LaScO (P4/nmm, #129) | MACE-MPA-0 (machine-learned potential) | lowest zone-center optical phonon frequency (negative if imaginary): 41.28 cm-1